Simulation summary

r2SCAN meta-GGA predicts that an O atom (bonded to 2 In, 1 Ga and 1 Zn; 3.09 Å from the defect) at an O vacancy holding one H (charge +1; as H on metal; the missing O was bonded to 1 In, 1 Ga and 1 Zn; nearest metals Ga at 2.0 Å, Zn at 2.0 Å, In at 2.5 Å, Zn at 3.2 Å and In at 3.4 Å) in amorphous InGaZnO$_4$ (remark: such values missed their lab check; a learned potential made the glass) has a ¹⁷O quadrupole coupling constant (C_Q) of -2.56 MHz and a quadrupole asymmetry parameter η of 0.37.